First-principles data

When a slab model of the (110) surface of AgAu₂Zn (about 10 Å thick, with In for the outermost Ag) is calculated with DFT-PBEsol, the work function is 4.6 eV.

When a neutral F vacancy in Rb2OsO2F4 (space group C2/m) (36-atom cell, from the pure elements) is calculated with DFT-r2SCAN, the formation energy is 4.2 eV.

We ran r2SCAN+D4 on the neutral V_{Ba} defect in BaCu₂S₂ (space group Pnma) (40-atom cell) and found that its calculated widest gap near the Fermi level is 1.390 eV and its calculated gap between filled and empty levels is 0.000 eV. In experiments on undoped BaCu2S2 (α, Pnma), the band gap is 2.3 eV.

When Cs2WBr6 (space group Fm-3m) is calculated with AM05, the calculated band gap is 0.0 eV.

We ran MS-PBEl on NTi₃Zn₃ (space group Fd3̄m) and found that its density of states within about 0.4 eV of the Fermi level is 0.690 states/eV per atom.

We ran HISS+SOC on CdSe₂TeZn₂ (space group P3m1) and found that its calculated band gap is 1.5 eV.

When a neutral Hf vacancy (next to 3 C and 3 N) in HfZrCN (space group P3m1) (32-atom cell) is calculated with DFT-PBEsol, the density of states within about 0.4 eV of the Fermi level is 0.332 states/eV per atom.

We ran rVV10 on a 2D sheet of C₂F₆O₆S₂Zn (space group R3̄) (2 layers) (remark: doubtful) and found that its hole mass (harmonic mean over directions) is 1.935 m_e.

When the Ni_{Nb} defect in ζ-niobium(V) oxide (1 in 8) is calculated with DFT-HSE06, the substitution energy is 10.3 eV.

We ran TASK on AgCaLaTe₃ (space group P2₁/m) and found that its hole mass (harmonic mean over directions) is 0.467 m_e.

We ran WC on Ca3Mg2NbO6 (space group C2) (remark: doubtful: it includes the strain energy of another functional's geometry) and found that its formation energy is -2.6 eV/atom.

When the neutral V_{In} defect (site 7 of 7) in In₇P₂Sb₅ (space group Cm) (42-atom cell, from the pure elements) is calculated with TM (remark: doubtful: it includes the strain energy of another functional's geometry), the formation energy is 2.4 eV.